DFT results

Crystal, Space group, Case, Functional, Remark, Theoretical VBM–CBM gap [eV], experiment
CaY2Cu, P4/mmm, "(110) surface, 9.9 Å film", DFT-r2SCAN, -, 0.00, -
Nb-Mo-Co compound Nb₂Mo₂Co₃, "P3m1, no. 156", -, HISS, -, 0.00, -
Mn-Co compound Mn₅Co₂, "C2/c, no. 15", -, DFT-HSE06, -, 0.00, -
AgIrTe2, R-3m, -, DFT-HSE06, -, 0.74, -
MgZr5ScSn, Amm2, -, DFT (LDA), -, 0.00, -
Mo-Ru-Ni compound MoRuNi, "P2₁/m, no. 11", -, BEEF-vdW, -, 0.00, -
Fr-Na-Bi compound FrNa₂Bi, "Pmmn, no. 59", "(100) facet, 8.2 Å thin film", DFT-HSE06, doubtful: the gap is so narrow that the bands may be crossed or inverted, 0.14, -
Ag₂CdS₃SeSi, "Cm, no. 8", -, DFT-r2SCAN, -, 1.22, -
Pb₄SSe₅Sn₄Te₂, "Fmm2, no. 42", -, AM05, -, 0.00, -
V-Ir compound VIr₂, "I4₁/amd, no. 141", "(001) facet, 17.3 Å thin film", r²SCAN+D3(BJ)-ATM, -, 0.00, -
Ni-Cu compound Ni₂Cu₇, "P3̄1m, no. 162", "(101̄0) facet, 11.2 Å thin film", DFT-HSE06, -, 0.00, -
Ti3Ir2NiInAl2, Amm2, "(010) surface, 12.5 Å film", TASK, -, 0.00, -
rubidium sodium sulfide RbNaS, "P4/nmm, no. 129", "(100) facet, 11.6 Å thin film", DFT-HSE06, -, 2.71, -
Al₃As₃InSb(112̄0) surface, "P3m1, no. 156", 6.2 Å thin film, DFT-HSE06, -, 1.36, -
titanium monoaluminide (TiAl), "Pmma, no. 51", "(010) facet, 17.4 Å thin film", DFT-HSE06, -, 0.00, "bulk TiAl (phase not stated): band gap 0 eV (metallic, no gap)"
C₂OSc₈(110) surface, "C2/m, no. 12", 16.8 Å thin film, DFT-HSE06, -, 0.00, -